Relaxed structures from a DFT study of interstitial Cu at the Ga core of the 90° Shockley partial in GaSb (F-43m)

They can include metastable forms and reference structures, such as a clean host or a free molecule. Learned potentials proposed many of the starting structures, and made any amorphous part.

The defect in the dipole's cell (CuGa288Sb288, net moment 1 μB), relaxed in r2SCAN:
577
Lattice="21.2393 -21.3152 0.0118 23.7565 21.3152 -0.032 0 0 17.3492" pbc="T T T"
Sb 22.117 -18.209 0.025
Ga 24.59 -17.31 0.023
Sb 24.485 -14.655 0.015
Sb 16.973 -14.647 0.019
Ga 19.48 -13.754 0.021
Ga 26.949 -13.722 0.01
Sb 11.883 -11.11 0.026
Sb 19.443 -11.09 0.012
Sb 26.913 -11.085 0.001
Ga 21.952 -10.208 0.008
Sb 21.983 -7.547 0.004
Ga 9.289 -6.672 0.024
Ga 24.491 -6.657 -0.001
Ga 31.897 -6.73 0.008
Ga 16.981 -6.649 -0.002
Sb 31.925 -4.094 -0.003
Sb 39.185 -4.067 -0.003
Sb 9.189 -4.012 0.033
Sb 24.608 -3.997 -0.005
Ga 4.143 -3.106 0.024
Sb 41.342 -0.465 -0.01
Ga 1.227 0.448 0.046
Ga 38.828 0.394 -0.005
Sb 38.344 3.046 0.015
Sb 8.276 3.14 -0.005
Sb 22.861 3.104 -0.01
Sb 15.564 3.29 -0.004
Ga 25.388 4.005 -0.01
Ga 40.835 4.006 0.004
Ga 18.043 4.09 0.002
Sb 33.101 6.593 0.019
Sb 18.086 6.716 0.001
Sb 25.504 6.662 -0.006
Ga 28.027 7.537 -0.001
Ga 35.634 7.507 0.003
Ga 20.57 7.585 -0.007
Sb 20.582 10.228 -0.002
Sb 28.06 10.2 -0.002
Ga 15.615 11.063 0.02
Ga 23.069 11.116 -0.009
Ga 30.577 11.075 0.013
Sb 30.54 13.743 0
Sb 23.024 13.769 -0.009
Ga 18.044 14.608 -0.009
Ga 25.515 14.656 -0.009
Sb 25.406 17.312 -0.013
Ga 20.389 18.191 -0.007
Ga 34.406 -3.275 0.139
Sb 3.768 -0.451 0.109
Ga 8.469 0.473 0.096
Ga 33.082 3.898 0.058
Sb 15.58 13.695 0.056
Ga 14.897 0.749 0.192
Sb 34.875 -0.713 0.546
Ga 12.483 0.649 1.412
Sb 13.24 -3.912 2.033
Sb 30.63 -11.092 2.148
Ga 13.173 -6.597 2.107
Ga 15.844 -3.033 2.12
Sb 37.507 -0.567 2.067
Sb 31.078 -0.502 2.113
Sb 16.305 -0.387 2.148
Sb 23.722 -0.445 2.144
Ga 26.278 0.454 2.091
Sb 26.642 3.1 2.147
Sb 11.874 3.181 2.064
Ga 7.027 4.064 2.142
Ga 14.304 4.151 2.132
Ga 9.417 7.601 2.113
Sb 18.385 -18.2 2.193
Ga 20.871 -17.297 2.195
Sb 20.752 -14.643 2.185
Sb 28.191 -14.615 2.162
Ga 15.659 -13.805 2.19
Ga 23.243 -13.757 2.181
Sb 15.654 -11.115 2.177
Sb 23.2 -11.102 2.174
Ga 33.129 -10.274 2.16
Ga 10.623 -10.184 2.199
Ga 18.175 -10.211 2.184
Ga 25.688 -10.205 2.174
Sb 33.115 -7.653 2.159
Sb 25.711 -7.554 2.168
Sb 10.629 -7.488 2.189
Sb 18.212 -7.535 2.183
Ga 20.741 -6.658 2.175
Ga 28.206 -6.679 2.157
Sb 5.447 -3.976 2.202
Sb 20.863 -3.994 2.176
Sb 28.298 -4.025 2.156
Ga 30.791 -3.16 2.171
Ga 37.995 -3.161 2.173
Ga 23.392 -3.095 2.161
Ga 7.953 -3.038 2.24
Ga 18.836 0.463 2.152
Ga 42.519 0.462 2.16
Sb 4.596 3.101 2.18
Sb 19.162 3.111 2.17
Ga 36.952 3.838 2.184
Ga 21.661 4.007 2.164
Ga 29.215 3.958 2.154
Sb 29.299 6.634 2.16
Sb 36.89 6.552 2.167
Sb 21.77 6.663 2.163
Sb 14.356 6.761 2.169
Ga 31.846 7.491 2.202
Ga 16.853 7.571 2.171
Ga 24.269 7.563 2.163
Sb 16.856 10.202 2.183
Sb 24.307 10.222 2.164
Sb 31.867 10.186 2.18
Ga 19.332 11.1 2.167
Ga 26.812 11.112 2.165
Sb 19.287 13.745 2.165
Sb 26.784 13.775 2.164
Ga 21.763 14.641 2.161
Ga 29.291 14.673 2.172
Sb 21.65 17.29 2.153
Ga 24.118 18.193 2.154
Sb 23.781 20.852 2.169
Ga 35.586 -6.783 2.258
Sb 35.567 -4.158 2.322
Ga 5.062 0.456 2.268
Sb 34.301 2.985 2.269
Sb 7.649 -0.371 2.443
Ga 33.548 0.411 2.52
Sb 12.698 -0.406 3.897
Ga 12.063 -3.006 4.23
Ga 29.871 0.435 4.246
Ga 38.784 0.443 4.207
Ga 26.958 -13.764 4.347
Sb 19.451 -11.097 4.346
Sb 26.908 -11.12 4.339
Ga 14.397 -10.176 4.338
Ga 21.958 -10.214 4.343
Ga 29.389 -10.249 4.324
Sb 21.989 -7.555 4.337
Sb 29.383 -7.619 4.327
Sb 14.414 -7.483 4.314
Ga 31.881 -6.84 4.325
Ga 24.491 -6.658 4.335
Ga 16.952 -6.6 4.341
Sb 31.887 -4.226 4.316
Sb 24.606 -4.003 4.327
Sb 39.215 -4.048 4.342
Sb 17.038 -3.919 4.344
Ga 19.615 -3.079 4.336
Ga 27.112 -3.115 4.323
Sb 27.381 -0.461 4.301
Sb 41.329 -0.463 4.317
Ga 1.245 0.457 4.346
Ga 22.505 0.458 4.332
Sb 15.448 3.122 4.281
Sb 22.874 3.105 4.328
Sb 30.441 3.052 4.349
Sb 38.341 3.082 4.344
Sb 8.205 3.232 4.34
Ga 17.939 3.999 4.331
Ga 25.403 4.004 4.318
Ga 40.848 4.005 4.325
Ga 10.665 4.126 4.266
Sb 18.043 6.649 4.336
Sb 10.661 6.749 4.265
Sb 25.52 6.669 4.324
Ga 20.533 7.543 4.329
Ga 35.634 7.495 4.34
Ga 13.135 7.612 4.337
Ga 28.045 7.557 4.323
Sb 13.125 10.231 4.337
Sb 20.562 10.193 4.329
Sb 28.089 10.231 4.327
Ga 23.05 11.096 4.332
Ga 30.613 11.135 4.337
Sb 23.01 13.75 4.331
Sb 30.617 13.825 4.332
Ga 18.055 14.623 4.34
Ga 25.5 14.64 4.33
Sb 25.383 17.295 4.326
Ga 20.421 18.2 4.327
Sb 22.128 -18.205 4.362
Ga 24.602 -17.304 4.363
Sb 16.981 -14.651 4.353
Sb 24.483 -14.656 4.351
Ga 19.487 -13.758 4.353
Sb 11.884 -11.119 4.361
Ga 9.384 -6.515 4.364
Sb 9.402 -3.801 4.368
Ga 4.11 -3.121 4.361
Sb 3.751 -0.462 4.37
Sb 19.94 -0.429 4.378
Ga 15.173 0.46 4.371
Ga 33.071 3.875 4.443
Sb 33.098 6.576 4.398
Ga 15.624 11.051 4.358
Sb 15.604 13.677 4.387
Ga 34.306 -3.289 4.493
Ga 8.783 0.665 4.699
Sb 33.847 -0.694 4.984
Ga 11.066 0.655 5.687
Sb 31.192 -0.659 6.249
Sb 37.721 -0.486 6.424
Sb 11.832 3.134 6.388
Sb 18.375 -18.204 6.533
Ga 20.867 -17.306 6.535
Sb 20.748 -14.649 6.527
Sb 28.192 -14.612 6.53
Ga 23.242 -13.765 6.525
Ga 15.709 -13.749 6.518
Sb 15.678 -11.078 6.503
Sb 23.194 -11.109 6.516
Sb 30.636 -11.1 6.49
Ga 10.624 -10.177 6.526
Ga 18.195 -10.191 6.508
Ga 25.684 -10.218 6.507
Ga 33.122 -10.242 6.516
Sb 25.701 -7.569 6.505
Sb 33.114 -7.618 6.519
Sb 10.632 -7.479 6.528
Sb 18.225 -7.525 6.496
Ga 20.75 -6.653 6.5
Ga 28.196 -6.71 6.501
Ga 13.166 -6.562 6.496
Sb 28.264 -4.066 6.497
Sb 5.426 -4.008 6.518
Sb 20.871 -3.995 6.491
Sb 13.215 -3.867 6.487
Ga 30.753 -3.253 6.462
Ga 37.975 -3.151 6.499
Ga 7.918 -3.054 6.519
Ga 23.398 -3.097 6.493
Ga 15.808 -3.007 6.545
Sb 23.725 -0.448 6.491
Ga 26.238 0.475 6.477
Ga 42.56 0.462 6.472
Sb 4.595 3.113 6.524
Sb 19.133 3.096 6.501
Sb 26.623 3.116 6.495
Ga 14.311 4.02 6.467
Ga 21.645 3.994 6.491
Ga 29.178 3.999 6.486
Ga 37.052 3.986 6.528
Ga 7.037 4.07 6.536
Sb 14.337 6.665 6.482
Sb 21.762 6.654 6.497
Sb 29.285 6.664 6.5
Sb 36.955 6.654 6.51
Ga 16.825 7.537 6.504
Ga 24.267 7.548 6.493
Ga 31.825 7.534 6.532
Ga 9.429 7.581 6.455
Sb 16.847 10.176 6.522
Sb 24.303 10.207 6.497
Sb 31.862 10.217 6.513
Ga 19.329 11.072 6.498
Ga 26.809 11.094 6.497
Sb 19.298 13.717 6.494
Sb 26.775 13.755 6.496
Ga 21.767 14.643 6.502
Ga 29.279 14.648 6.496
Sb 21.664 17.297 6.498
Ga 24.134 18.204 6.502
Sb 23.85 20.869 6.51
Ga 35.602 -6.788 6.564
Sb 35.576 -4.16 6.614
Sb 7.337 -0.437 6.624
Ga 4.857 0.451 6.572
Ga 18.678 0.457 6.565
Sb 34.532 3.05 6.615
Sb 16.076 -0.347 6.713
Ga 35.278 0.477 6.877
Sb 11.072 -0.423 8.192
Ga 30.12 0.442 8.512
Sb 14.444 -7.518 8.643
Sb 39.208 -4.093 8.65
Ga 11.707 -3.014 8.557
Sb 27.531 -0.457 8.578
Sb 41.395 -0.464 8.647
Ga 38.905 0.427 8.574
Ga 22.523 0.461 8.648
Sb 30.478 3.084 8.625
Ga 10.687 4.087 8.57
Sb 10.657 6.711 8.617
Ga 13.138 7.565 8.646
Sb 22.132 -18.206 8.708
Ga 24.606 -17.307 8.705
Sb 24.497 -14.651 8.694
Sb 16.977 -14.64 8.694
Ga 19.484 -13.747 8.693
Ga 26.963 -13.721 8.69
Sb 11.882 -11.1 8.701
Sb 19.444 -11.083 8.685
Sb 26.926 -11.079 8.68
Ga 14.405 -10.198 8.672
Ga 21.953 -10.203 8.682
Ga 29.421 -10.22 8.666
Sb 29.433 -7.573 8.67
Sb 21.982 -7.543 8.677
Ga 24.49 -6.654 8.672
Ga 31.921 -6.697 8.68
Ga 9.302 -6.629 8.697
Ga 16.98 -6.645 8.672
Sb 9.21 -3.964 8.701
Sb 17.101 -3.982 8.662
Sb 24.606 -3.993 8.666
Sb 31.968 -4.049 8.673
Ga 4.151 -3.106 8.705
Ga 19.652 -3.105 8.667
Ga 27.118 -3.098 8.656
Sb 20.009 -0.458 8.659
Ga 1.265 0.454 8.747
Sb 8.274 3.103 8.669
Sb 22.861 3.107 8.664
Sb 38.356 3.058 8.686
Sb 15.529 3.238 8.669
Ga 33.084 3.9 8.722
Ga 25.388 4.01 8.663
Ga 40.85 4.015 8.677
Ga 18.007 4.064 8.668
Sb 33.102 6.597 8.689
Sb 18.074 6.695 8.672
Sb 25.506 6.667 8.668
Ga 28.029 7.543 8.673
Ga 35.631 7.519 8.672
Ga 20.558 7.574 8.666
Sb 13.129 10.189 8.652
Sb 20.577 10.22 8.672
Sb 28.065 10.208 8.673
Ga 15.614 11.054 8.69
Ga 23.066 11.11 8.667
Ga 30.583 11.091 8.685
Sb 15.586 13.687 8.725
Sb 23.026 13.763 8.67
Sb 30.555 13.762 8.673
Ga 18.056 14.585 8.657
Ga 25.518 14.654 8.669
Sb 25.413 17.31 8.669
Ga 20.405 18.186 8.664
Ga 34.472 -3.261 8.829
Sb 3.801 -0.448 8.802
Ga 8.608 0.427 8.761
Ga 14.954 0.679 8.989
Sb 34.996 -0.681 9.31
Ga 12.669 0.651 9.991
Sb 37.608 -0.651 10.609
Sb 13.227 -3.864 10.68
Sb 11.909 3.138 10.691
Sb 28.203 -14.629 10.842
Sb 15.652 -11.11 10.85
Sb 23.201 -11.098 10.847
Sb 30.639 -11.123 10.831
Ga 33.128 -10.28 10.827
Ga 25.69 -10.201 10.847
Sb 33.113 -7.658 10.829
Sb 25.714 -7.55 10.839
Ga 20.738 -6.657 10.848
Ga 28.209 -6.673 10.83
Ga 13.172 -6.556 10.773
Sb 20.862 -3.994 10.849
Sb 28.302 -4.017 10.825
Ga 38.003 -3.264 10.838
Ga 30.797 -3.151 10.842
Ga 23.39 -3.093 10.833
Ga 15.855 -3.043 10.81
Sb 31.087 -0.493 10.767
Sb 23.73 -0.444 10.813
Ga 26.282 0.458 10.759
Ga 42.508 0.467 10.839
Sb 19.161 3.11 10.838
Sb 26.643 3.104 10.819
Ga 36.936 3.851 10.843
Ga 7.047 4.048 10.811
Ga 21.657 4.009 10.836
Ga 29.217 3.959 10.826
Ga 14.309 4.16 10.803
Sb 29.301 6.636 10.832
Sb 36.886 6.563 10.834
Sb 21.771 6.665 10.836
Sb 14.363 6.766 10.837
Ga 9.44 7.558 10.802
Ga 16.858 7.572 10.842
Ga 24.271 7.564 10.837
Sb 24.309 10.222 10.84
Ga 19.335 11.098 10.842
Ga 26.814 11.114 10.84
Sb 19.289 13.743 10.843
Sb 26.789 13.776 10.841
Ga 21.764 14.64 10.838
Ga 29.297 14.677 10.847
Sb 21.649 17.291 10.834
Ga 24.118 18.194 10.832
Sb 23.774 20.852 10.848
Sb 18.39 -18.195 10.868
Ga 20.877 -17.292 10.87
Sb 20.753 -14.639 10.859
Ga 15.658 -13.8 10.861
Ga 23.245 -13.754 10.854
Ga 10.624 -10.169 10.872
Ga 18.175 -10.208 10.857
Sb 10.634 -7.47 10.86
Sb 18.21 -7.534 10.858
Ga 35.59 -6.815 10.933
Sb 5.458 -3.973 10.881
Ga 7.965 -3.03 10.916
Sb 16.418 -0.427 10.886
Ga 18.909 0.456 10.858
Sb 34.288 3.002 10.945
Sb 4.61 3.097 10.865
Ga 31.846 7.5 10.871
Sb 16.86 10.201 10.854
Sb 31.87 10.196 10.851
Sb 35.561 -4.189 11.018
Ga 5.104 0.456 10.952
Sb 7.701 -0.364 11.109
Ga 33.547 0.429 11.213
Sb 12.678 -0.389 12.537
Ga 12.071 -2.985 12.903
Sb 41.219 -0.464 12.943
Ga 29.884 0.43 12.918
Ga 38.637 0.439 12.92
Sb 15.454 3.118 12.948
Ga 10.713 4.025 12.905
Sb 22.129 -18.204 13.037
Ga 24.602 -17.302 13.036
Sb 16.97 -14.657 13.025
Sb 24.481 -14.655 13.025
Ga 19.479 -13.763 13.025
Ga 26.958 -13.766 13.015
Sb 11.884 -11.116 13.031
Sb 19.446 -11.101 13.019
Sb 26.907 -11.122 13.01
Ga 29.391 -10.257 12.993
Ga 14.394 -10.168 13.008
Ga 21.953 -10.216 13.015
Sb 21.986 -7.557 13.01
Sb 29.38 -7.625 12.997
Sb 14.412 -7.473 12.978
Ga 31.879 -6.847 12.998
Ga 24.488 -6.658 13.005
Ga 16.956 -6.609 13.025
Ga 9.387 -6.514 13.04
Sb 31.876 -4.232 12.987
Sb 39.202 -4.06 13.043
Sb 24.605 -4.002 12.997
Sb 17.046 -3.934 13.029
Sb 9.412 -3.801 13.043
Ga 4.11 -3.122 13.034
Ga 19.622 -3.084 13.015
Ga 27.11 -3.109 12.99
Sb 3.743 -0.464 13.031
Sb 27.386 -0.456 12.969
Ga 15.164 0.446 13.026
Ga 1.232 0.456 13.021
Ga 22.548 0.459 13.019
Sb 22.879 3.109 12.999
Sb 30.44 3.052 13.023
Sb 38.316 3.089 13.002
Sb 8.224 3.221 13.03
Ga 17.943 3.998 12.999
Ga 25.407 4.006 12.991
Ga 40.838 3.997 12.994
Sb 10.688 6.677 12.957
Sb 18.048 6.651 13.008
Sb 25.523 6.67 12.998
Ga 20.536 7.545 13.004
Ga 35.632 7.498 13.013
Ga 13.138 7.614 13
Ga 28.047 7.557 12.997
Sb 13.12 10.231 13.007
Sb 20.564 10.197 13.007
Sb 28.091 10.23 13.001
Ga 15.624 11.038 13.031
Ga 23.051 11.097 13.007
Ga 30.614 11.135 13.012
Sb 23.009 13.752 13.008
Sb 30.621 13.824 13.007
Ga 18.05 14.61 13.02
Ga 25.499 14.641 13.004
Sb 25.382 17.296 13.003
Ga 20.4 18.201 12.997
Sb 20 -0.438 13.072
Ga 33.06 3.894 13.121
Sb 33.093 6.589 13.069
Sb 15.601 13.661 13.068
Ga 34.292 -3.293 13.177
Ga 8.764 0.662 13.411
Sb 33.796 -0.698 13.645
Ga 11.066 0.584 14.399
Sb 31.171 -0.678 14.937
Ga 30.735 -3.275 15.137
Ga 42.463 0.448 15.135
Sb 11.927 3.165 15.133
Ga 14.392 4.103 15.134
Ga 9.435 7.565 15.117
Sb 18.356 -18.208 15.202
Ga 20.853 -17.312 15.203
Sb 20.737 -14.654 15.199
Sb 28.189 -14.606 15.201
Ga 15.704 -13.752 15.193
Ga 23.232 -13.769 15.196
Sb 15.676 -11.08 15.172
Sb 23.188 -11.113 15.188
Sb 30.636 -11.114 15.157
Ga 10.626 -10.186 15.201
Ga 18.195 -10.199 15.185
Ga 25.677 -10.222 15.177
Ga 33.119 -10.249 15.189
Sb 25.694 -7.573 15.176
Sb 33.105 -7.628 15.195
Sb 10.634 -7.489 15.202
Sb 18.229 -7.535 15.175
Ga 35.592 -6.799 15.239
Ga 20.753 -6.658 15.177
Ga 28.188 -6.714 15.168
Ga 13.169 -6.572 15.169
Sb 28.246 -4.071 15.165
Sb 5.423 -4.014 15.192
Sb 20.877 -4 15.169
Sb 13.22 -3.876 15.153
Ga 7.922 -3.078 15.193
Ga 23.405 -3.099 15.169
Ga 37.942 -3.15 15.193
Ga 15.812 -3.01 15.223
Sb 23.747 -0.451 15.18
Sb 37.637 -0.49 15.157
Ga 4.827 0.453 15.233
Ga 18.709 0.468 15.228
Ga 26.258 0.472 15.16
Sb 4.594 3.115 15.196
Sb 19.141 3.107 15.174
Sb 26.624 3.115 15.171
Ga 21.653 3.997 15.164
Ga 29.178 3.997 15.163
Ga 37.039 3.979 15.21
Ga 7.034 4.079 15.208
Sb 36.952 6.648 15.181
Sb 14.363 6.727 15.155
Sb 21.766 6.657 15.171
Sb 29.285 6.662 15.176
Ga 24.27 7.548 15.167
Ga 31.824 7.533 15.211
Ga 16.854 7.565 15.179
Sb 16.858 10.197 15.201
Sb 24.304 10.207 15.172
Sb 31.861 10.214 15.189
Ga 19.337 11.088 15.176
Ga 26.809 11.091 15.171
Sb 19.295 13.731 15.18
Sb 26.773 13.753 15.17
Ga 29.277 14.641 15.168
Ga 21.762 14.654 15.174
Sb 21.649 17.309 15.173
Ga 24.121 18.209 15.171
Sb 23.784 20.869 15.159
Sb 35.551 -4.176 15.295
Sb 7.299 -0.46 15.295
Sb 16.104 -0.345 15.349
Sb 34.513 3.065 15.283
Ga 35.168 0.479 15.551
Cu 12.758 0.952 16.289
Sb 10.883 -0.611 16.976
Ga 30.128 0.441 17.206
Ga 14.407 -10.208 17.347
Ga 29.405 -10.227 17.326
Sb 29.411 -7.587 17.338
Sb 14.446 -7.529 17.316
Sb 17.104 -3.984 17.337
Ga 11.72 -3.156 17.267
Ga 19.656 -3.105 17.341
Ga 27.12 -3.102 17.336
Sb 20.002 -0.457 17.336
Sb 27.541 -0.461 17.265
Ga 22.521 0.458 17.326
Sb 30.476 3.083 17.304
Ga 10.699 4.117 17.274
Sb 10.655 6.736 17.297
Ga 13.142 7.577 17.328
Sb 13.129 10.199 17.331
